DFT results

Formula & Symmetry & Case & Theory & Remark & Result \\
\hline
MgSc2Zn & P4mm & gallium replacing zinc, 1 out of 8 & OFR2 & - & D(E) averaged from about 0.4 eV below to about 0.4 eV above E_F 0.929 states/eV per atom \\
Al4Ga2AsP5 & P1 & - & GFN1-xTB (tight binding) & - & mixing energy relative to Ga6AsP5 and Al6AsP5 in the R3 structure -40.45 meV atom⁻¹ \\
ScRu2Bi & - & (110)-oriented slab, t ≈ 9 Å, outermost Ru atoms replaced with Os & hybrid DFT (HSE06) & - & calculated bandgap 0.00 eV \\
U2Pt2In & P4/mbm & (100) surface, film thickness 3.8 Å & DFT-PBEsol & not the ground state & average nearest-neighbour interatomic distance 2.736 angstrom; distance between the top and bottom atomic planes of the slab 2.261 angstrom; minimum distance between any two atoms 2.714 angstrom \\
ZrMnGe2 & P4/nmm & (100) surface, 11.2 Å film & r2SCAN+rVV10 & doubtful & spin polarization near E_F -2.12 % \\
RhPd5 & Cmmm & - & r2SCAN+D3(BJ)-ATM & - & D(E) averaged from about 0.2 eV below to about 0.2 eV above E_F 1.925 states/eV per atom \\
Nb3W3Al2 & R32 & - & DFT (r2SCAN) & - & calculated density 11.24 g/cm3; average nearest-neighbour interatomic distance 2.607 angstrom; length of lattice vector a 7.187 angstrom; lattice parameter c 8.757 angstrom; average distance from Nb to its 14 nearest neighbors 2.951 angstrom \\
Nb8Mo & - & (110)-oriented slab, t ≈ 14 Å, outermost Nb atoms replaced with Ti & hybrid DFT (HSE06) & doubtful & work function φ 4.00 eV \\
Ti5W3C4 & R3m & hafnium replacing tungsten (site 3 of 3), 1 out of 12 & DFT-PBEsol & - & substitution energy E_sub -0.72 eV \\
Ta3NbV2N3 & P1 & - & MACE-MPA-0 (machine-learned potential) & - & ΔE_f -0.86 eV atom⁻¹ \\
Rb4Au2O & C2/m & neutral rubidium vacancy (16-fold site), supercell of 35 atoms & r2SCAN50 & doubtful & calculated largest eigenvalue gap in the neighborhood of the Fermi level 2.860 eV; calculated occupied-unoccupied gap 2.860 eV \\
Ga2TeSe & C2/m & - & rVV10 & without LO-TO splitting & maximum zone-center phonon frequency (no LO-TO splitting) 275 cm⁻¹ \\
Si7C3 & I-4m2 & - & mBEEF & - & D(E) averaged from about 0.4 eV below to about 0.4 eV above E_F 0.096 states/eV per atom \\
K2SiH6 & P-3m1 & - & HSEsol & - & calculated largest eigenvalue gap in the neighborhood of the Fermi level 2.564 eV; calculated occupied-unoccupied gap 2.564 eV \\
IrCo4Al5 & Cmmm & neutral aluminum vacancy (next to 6 Al and 8 Co), 40-atom supercell, referenced to the pure elements & PET-OMat-S (machine-learned potential) & - & E_form 3.13 eV \\
Sr2CuO2ClI & I4mm & (100) surface, film thickness 4.0 Å & HISS & - & calculated bandgap 0.00 eV \\
Si2CGe & Pmc21 & Al substituting for Si (site 1 of 4), 1 in 16 & DFT-PBEsol & - & D(E) averaged from about 0.4 eV below to about 0.4 eV above E_F 0.161 states/eV per atom \\
NaHSe & Ama2 & arsenic replacing selenium, 1 out of 16 & hybrid DFT (HSE06) & doubtful: the result may have an error that comes from the set-up or the analysis & largest local spin magnetic moment μ_spin 0.095 Bohr magnetons \\
CdHgTe2 & P2_1/c & neutral mercury on the cadmium site, supercell of 32 atoms & GW (G0W0 from r2SCAN) & - & calculated largest eigenvalue gap in the neighborhood of the Fermi level 1.281 eV; calculated occupied-unoccupied gap 1.281 eV \\
SnGeS2Se2 & Cm & 2D sheet, 1-layer slab & HSE06+D3 & doubtful & ionization energy 6.41 eV \\
NbW2AlN4 & Pm & neutral nitrogen vacancy (site 2 of 4), supercell of 32 atoms & DFT (r2SCAN) & - & D(E) averaged from about 0.4 eV below to about 0.4 eV above E_F 0.311 states/eV per atom \\
Na2AlScSe4 & P2/m & - & hybrid DFT (HSE06) & - & calculated bandgap 1.77 eV \\
Ba2BiTaO6 & R-3 & Re substituting for Ta, 1 in 4 & hybrid DFT (HSE06) & - & calculated occupied-unoccupied gap 1.322 eV; total magnetic moment per cell 2 Bohr magnetons; largest local spin magnetic moment μ_spin 1.633 Bohr magnetons \\
Ga6PAs5 & C2 & (100) surface, film thickness 6.0 Å & r2SCAN+SOC & - & electron affinity χ 4.76 eV \\
Hf4Se5S3 & Pm & - & r2SCAN+D3(BJ) & - & average electron effective mass 0.44 m_e \\
CsNa2F3 & Immm & (010) surface, film thickness 11.4 Å & hybrid DFT (HSE06) & - & electron affinity χ 0.74 eV \\
TiNb3C2As2 & P3m1 & (11-20) surface, film thickness 6.5 Å & PET-MAD-S 1.6 (machine-learned potential) & - & surface energy 2.37 J/m^2 \\
BaFe2B2O7 & R32 & nitrogen replacing oxygen (2-fold site), 1 out of 28 & DFT (r2SCAN) & not the ground state & length of lattice vector a 5.154 angstrom; lattice parameter c 25.38 angstrom; average distance from the dopant site to its 2 nearest neighbors 1.756 angstrom; relative variation of the volume per atom -0.560 % \\
Mo3Co2NiSi3 & P3m1 & - & DFT (r2SCAN) & - & ΔE_f 0.06 eV atom⁻¹ \\
Ta3WMo8 & Immm & - & SCAN+rVV10 & - & D(E) averaged from about 0.4 eV below to about 0.4 eV above E_F 0.454 states/eV per atom \\
FeCo3Si4 & R3 & neutral silicon on the iron site, supercell of 32 atoms & HISS & - & D(E) averaged from about 0.4 eV below to about 0.4 eV above E_F 0.090 states/eV per atom; spin polarization near E_F 96.42 %; total magnetic moment per cell 12 Bohr magnetons; largest local spin magnetic moment μ_spin 1.349 Bohr magnetons \\
CaTiNbIr2 & I-4m2 & scandium replacing calcium, 1 out of 5 & DFT-PBEsol & - & D(E) averaged from about 0.4 eV below to about 0.4 eV above E_F 0.659 states/eV per atom \\